Calculations on TiAl2 (010) (Pmmn) (slab thickness = 7.5 Å) with DFT-r2SCAN yield a specific surface energy of 1.63 J/m^2.
Calculations on Sn on the Sb site (Sn_Sb) in Y3SbO7 (Cmcm) (substitution level 1/4) with r2SCAN+rVV10 yield a substitution energy of 1.61 eV.
Calculations on ZrNb2VN4 (100) (Imm2) (slab thickness = 7.4 Å) with MACE-MPA-0 (machine-learned potential) yield a specific surface energy of 1.83 J/m^2.
With BEEF-vdW, we obtain for a (10-10) thin film of ScZr2N3 (parent-cubic {211} orientation, thickness of about 11 Å, with replacement of the outermost nitrogen by phosphorus) a D(E) averaged from about 0.2 eV below to about 0.2 eV above E_F of 0.434 states/eV per atom.
Calculations on SiGe35C4 (R3m) with DFT (LDA) yield a D(E) averaged from about 0.4 eV below to about 0.4 eV above E_F of 0.085 states/eV per atom.
With HISS, we obtain for a neutral vacancy on the Si sublattice (V_Si) (site 3 of 4) in Ti3Mo2Si3 (Amm2) (32-atom supercell) a D(E) averaged from about 0.4 eV below to about 0.4 eV above E_F of 0.479 states/eV per atom.
With PBEsol+D3, we obtain for neutral interstitial H (H_i) in Ba5Bi2O2 (P4/mmm) (36-atom cell, chemical potentials of the pure elements) (remark: doubtful: it includes the strain energy of another functional's geometry) a formation enthalpy of 0.06 eV.
Calculations on Ta on the W site (Ta_W) in tungsten dinitride (WN2) (Fd-3m) (substitution level 1/8) with DFT-PBEsol (remark: doubtful) yield a net μ_spin per cell of 0.138 μ_B and a largest on-site spin moment of 0.012 μ_B.
With DFT-HSE06, we obtain for Y2IrNi (010) (Amm2) (slab thickness = 5.8 Å) a D(E) averaged from about 0.2 eV below to about 0.2 eV above E_F of 0.612 states/eV per atom.
Calculations on Sc3Se (Cmcm) with DFT-PBEsol yield a bulk modulus K of 74 GPa.
With HISS, we obtain for kingstonite (Rh3S4) (C2/m) a D(E) averaged from about 0.4 eV below to about 0.4 eV above E_F of 0.138 states/eV per atom.
With DFT-r2SCAN, we obtain for Ga4NP2As (P3m1) an a of 3.735 Å, a length of lattice vector c of 12.28 Å, a mass density of 4.809 g/cc, an average nearest-neighbour interatomic distance of 2.217 Å and a shortest interatomic distance d_min of 1.948 Å.